Crystal, Symmetry, Case, measured, Method, Remark, Result
In5AlP4Sb2, "P1, no. 1", -, -, r2SCAN, -, calculated E_LUMO − E_HOMO 0.152 eV
InGa7As8, "Pm, no. 6", -, -, vdW-DF-cx, -, calculated E_LUMO − E_HOMO 0.190 eV
W3MoS5Te3, "Pm, no. 6", "substitutional arsenic on the sulfur site (As(S)) (site 4 of 5), 1/10 substitution", -, LDA, -, calculated E_LUMO − E_HOMO 0.000 eV
2H epsilon-GaSe, -, "substitutional tin on the selenium site (Sn(Se)) (site 1 of 2), 1/16 substitution", -, rev-vdW-DF2, -, calculated E_LUMO − E_HOMO 0.000 eV
tetragonal Mg2TiO4, -, "substitutional iron on the titanium site (Fe(Ti)), 1/4 substitution", -, M06-2X, -, calculated E_LUMO − E_HOMO 5.727 eV; total magnetic moment per cell 2 Bohr magnetons; maximum local spin moment 2.333 Bohr magnetons
BaTi2HfO6, "Pmn21, no. 31", "substitutional rubidium on the barium site (Rb(Ba)), 1/4 substitution", -, r2SCAN50, -, calculated E_LUMO − E_HOMO 2.798 eV; total magnetic moment per cell 7 Bohr magnetons; maximum local spin moment 0.777 Bohr magnetons
In2NP, "Pmm2, no. 25", "neutral indium self-interstitial (In(i)), cell size N_atoms = 24", -, HSE06, -, calculated E_LUMO − E_HOMO 0.000 eV
Hg5SSeTe3, Cm, "neutral Hg vacancy (next to 4 Te), 30-atom cell", -, r2SCAN0, "doubtful: the moment doesn't fit the electron count, so bands are partly filled on this k-mesh", calculated E_LUMO − E_HOMO 0.000 eV; total magnetic moment per cell 1 Bohr magnetons; maximum local spin moment 0.135 Bohr magnetons
HfH2Se2, "P-1, no. 2", "neutral selenium vacancy (V(Se)), cell size N_atoms = 35", -, HSE06, -, calculated E_LUMO − E_HOMO 0.000 eV
HfS3, "P21/m, no. 11", "substitutional cobalt on the hafnium site (Co(Hf)), 1/8 substitution", -, HSE06, -, calculated E_LUMO − E_HOMO 0.396 eV; total magnetic moment per cell 1 Bohr magnetons; maximum local spin moment 2.150 Bohr magnetons
kesterite Cu2ZnSnSe4, "I-4, no. 82", "substitutional germanium on the tin site (Ge(Sn)), 1/4 substitution", -, HSE06, -, calculated E_LUMO − E_HOMO 0.853 eV
NaBa2Ni3O6, "Fmmm, no. 69", "neutral barium vacancy (V(Ba)) (10-fold site), cell size N_atoms = 24", -, HSE06, -, calculated E_LUMO − E_HOMO 1.844 eV; total magnetic moment per cell 4 Bohr magnetons; maximum local spin moment 0.827 Bohr magnetons
In5GaAs4Sb2, "Pmm2, no. 25", "substitutional tin on the indium site (Sn(In)) (site 1 of 5), 1/10 substitution", -, N12, -, calculated E_LUMO − E_HOMO 0.000 eV
palmierite-type Ba3V2O8, -, "substitutional phosphorus on the oxygen site (P(O)) (5-fold site), 12.5% P substitution", -, r2SCAN0, -, calculated E_LUMO − E_HOMO 2.106 eV; total magnetic moment per cell 1 Bohr magnetons; maximum local spin moment 0.442 Bohr magnetons
In2Ga5Sb7, "I-4m2, no. 119", -, -, SOGGA, -, calculated E_LUMO − E_HOMO 0.000 eV
MgVO3, Cmcm, -, -, HSE06, -, calculated E_LUMO − E_HOMO 4.025 eV; maximum local spin moment 0.793 Bohr magnetons
GaAl3P3Sb, "P3m1, no. 156", -, -, optB86b-vdW, -, calculated E_LUMO − E_HOMO 0.000 eV
KPtO6I, "P312, no. 149", "substitutional fluorine on the oxygen site (F(O)), 1/18 substitution", -, LDA, -, calculated E_LUMO − E_HOMO 0.274 eV
Rb2NaMnH6, "P-3m1, no. 164", -, -, HSE06, -, calculated E_LUMO − E_HOMO 2.525 eV
In3GaAs4, "Amm2, no. 38", "substitutional aluminum on the gallium site (Al(Ga)), 1/4 substitution", -, LDA, -, calculated E_LUMO − E_HOMO 0.036 eV
SrCaSi, "P31m, no. 157", "substitutional zinc on the silicon site (Zn(Si)) (next to 6 Ca and 3 Sr), 1/9 substitution", -, SOGGA, -, calculated E_LUMO − E_HOMO 0.000 eV
Ag3SbS2Se2, "C2, no. 5", "substitutional oxygen on the sulfur site (O(S)), 1/8 substitution", -, r2SCAN+rVV10, -, calculated E_LUMO − E_HOMO 0.533 eV
Cd5S3Te2, "R3m, no. 160", "substitutional iodine on the sulfur site (I(S)) (site 2 of 3), 1/12 substitution", "CdS0.6Te0.4 (alloy): optical gap = 1.54 eV (film, direct allowed transition, Tauc plot)", r2SCAN, -, calculated E_LUMO − E_HOMO 0.000 eV; calculated largest energy gap near the Fermi level 0.203 eV
BaAl, "R-3m, no. 166", -, -, r2SCAN+SOC, -, calculated E_LUMO − E_HOMO 0.000 eV
LaPS, "Pnma, no. 62", "substitutional germanium on the phosphorus site (Ge(P)), 1/8 substitution", -, HSE06, "doubtful: a hybrid seldom loses a moment, so this one has probably kept a false state from its start", calculated E_LUMO − E_HOMO 0.000 eV; total magnetic moment per cell 0.000 Bohr magnetons; maximum local spin moment 0.000 Bohr magnetons
roquesite (CuInS2), -, "substitutional tellurium on the indium site (Te(In)), 1/8 substitution", -, PBEsol+D3(BJ), -, calculated E_LUMO − E_HOMO 0.000 eV
SnGeSSe3, "C2/m, no. 12", -, -, rVV10, doubtful: it relaxed to a cell whose proportions differ from the given one's by over 8%, calculated E_LUMO − E_HOMO 0.000 eV
GeSb4Se4, P-3m1, "Al substituting for Ge, 1 in 4", -, r2SCAN+rVV10, -, calculated E_LUMO − E_HOMO 0.000 eV
Cd2Sn2PSb3, "C2, no. 5", "substitutional indium on the tin site (In(Sn)), 1/8 substitution", -, r2SCAN+rVV10, -, calculated E_LUMO − E_HOMO 0.000 eV
CdCoC2O6, "R-3, no. 148", -, -, HSE06, -, calculated E_LUMO − E_HOMO 4.342 eV; maximum local spin moment 2.712 Bohr magnetons
Hg10SSeTe8, "P1, no. 1", "neutral oxygen interstitial (O(i)), cell size N_atoms = 40", -, AM05, -, calculated E_LUMO − E_HOMO 0.000 eV
Zn2Sn2PAs3, "C2, no. 5", "substitutional sulfur on the phosphorus site (S(P)), 1/4 substitution", -, LDA, -, calculated E_LUMO − E_HOMO 0.000 eV